DFT results

Formula	System	Functional	Remark	Result
non-crystalline InGaZnO4	In atom (neighbours O at 2.11, 2.11, 2.12 and 2.17 Å; nearest metal Zn at 3.06 Å; 2.14 Å from the defect) at an O vacancy (charge +1; the missing O was bonded to 2 In, 1 Ga and 1 Zn; nearest metals In at 2.1 Å, In at 2.2 Å, Ga at 2.4 Å, Zn at 2.5 Å and In at 3.2 Å)	HSE06 on r2SCAN geometries	a learned potential made the glass; this form is never the stable one in HSE06	net s spin on the atom (in its PAW sphere) 0.051 electrons; net p spin on the atom (in its PAW sphere) 0.035 electrons; net d spin on the atom (in its PAW sphere) 0.012 electrons
non-crystalline Ga-Zn oxide of metal composition Ga:Zn = 5:1	Ga atom (neighbours O at 1.79, 1.84 and 1.90 Å; nearest metal Ga at 2.66 Å; 2.11 Å from the defect) with the most spin in its sphere at an O vacancy (charge +1; the missing O was bonded to 3 Ga; nearest metals Ga at 1.9 Å, Ga at 2.1 Å, Ga at 2.4 Å, Ga at 2.4 Å and Ga at 3.2 Å)	LAK on r2SCAN geometries	a learned potential made the glass; this form is never the stable one in HSE06	net s spin on the atom (in its PAW sphere) 0.058 electrons; net p spin on the atom (in its PAW sphere) 0.091 electrons; net d spin on the atom (in its PAW sphere) 0.017 electrons
non-crystalline In-Ga oxide of metal composition In:Ga = 1:1	In atom (neighbours O at 2.06, 2.11, 2.20, 2.23 and 2.43 Å; nearest metal Ga at 3.08 Å; 2.0 Å from the defect) at an O vacancy (charge +1; the missing O was bonded to 2 In and 1 Ga; nearest metals In at 1.9 Å, In at 2.0 Å, Ga at 2.3 Å, Ga at 3.6 Å and Ga at 3.6 Å)	HSE06 on r2SCAN geometries	a learned potential made the glass; this form is never the stable one in HSE06	net s spin on the atom (in its PAW sphere) 0.036 electrons; net p spin on the atom (in its PAW sphere) 0.031 electrons; net d spin on the atom (in its PAW sphere) 0.008 electrons
amorphous 1:2:1 indium-gallium-zinc oxide	O atom (neighbours Ga at 1.92 Å (which has 4 O), In at 2.23 Å (4 O), In at 2.23 Å (6 O); 3.18 Å from the defect) at an O vacancy holding one H (charge 0; as H on metal; the missing O was bonded to 1 In and 2 Ga; nearest metals In at 1.5 Å, Ga at 1.8 Å, Zn at 2.3 Å, Ga at 2.8 Å and Zn at 3.7 Å)	HSE06 on r2SCAN geometries	a learned potential made the glass; this form is never the stable one in HSE06	net s spin on the atom (in its PAW sphere) 0.005 electrons; net p spin on the atom (in its PAW sphere) 0.086 electrons